First-principles data

formula  system  functional  remark  zinc-67 quadrupolar coupling C_Q [MHz]  quadrupolar asymmetry parameter ηQ
low-density amorphous structure of InGaZnO4 at 4.75 grams per cubic centimetre  Zn atom (bonded to 4 O at 1.85 to 2.05 Å), defect-free quenched configuration #6  r2SCAN meta-GGA  such values missed their lab check; a learned potential made the glass; the sign means little, as η is near 1  -32.2  0.90